{"formula": "IrRu₅Nb₄", "sg": "P1̄, #2", "xc": "r²SCAN", "nearest neighbours (Nb–Ru) [Å]": 2.64, "nearest neighbours (Nb–Ir) [Å]": 2.67}
{"formula": "C₂₁H₁₇ClFN₃O₂", "sg": "P1, #1", "xc": "r²SCAN+rVV10", "nearest neighbours (C–H) [Å]": 1.08, "nearest neighbours (C–O) [Å]": 1.22, "nearest neighbours (C–N) [Å]": 1.34, "nearest neighbours (N–N) [Å]": 1.34, "nearest neighbours (C–F) [Å]": 1.35, "nearest neighbours (C–C) [Å]": 1.38}
{"formula": "Cs₂HI", "sg": "R3̄m, #166", "xc": "r²SCAN+rVV10", "nearest neighbours (Cs–H) [Å]": 3.27, "nearest neighbours (Cs–I) [Å]": 3.77}
{"formula": "ZnCo4S8", "sg": "F-43m", "xc": "r²SCAN", "nearest neighbours (Co–S) [Å]": 2.23, "nearest neighbours (Zn–S) [Å]": 2.28}
{"formula": "Sn₄IrRhEu₂", "sg": "Amm2, #38", "xc": "r²SCAN", "nearest neighbours (Rh–Sn) [Å]": 2.72, "nearest neighbours (Ir–Sn) [Å]": 2.75, "nearest neighbours (Eu–Rh) [Å]": 3.09, "nearest neighbours (Eu–Ir) [Å]": 3.10}
{"formula": "Ni₂Zr₂Sb", "sg": "P4/mbm, #127", "xc": "r²SCAN", "nearest neighbours (Ni–Ni) [Å]": 2.42, "nearest neighbours (Ni–Sb) [Å]": 2.69, "nearest neighbours (Zr–Ni) [Å]": 2.72}
{"formula": "GaPdCoHf", "sg": "F4̄3m, #216", "xc": "r²SCAN", "nearest neighbours (Co–Ga) [Å]": 2.70, "nearest neighbours (Hf–Co) [Å]": 2.70, "nearest neighbours (Hf–Pd) [Å]": 2.70}
{"formula": "NiMg₄Y", "sg": "Pmma, #51", "xc": "r²SCAN", "nearest neighbours (Mg–Ni) [Å]": 2.60, "nearest neighbours (Y–Ni) [Å]": 2.75}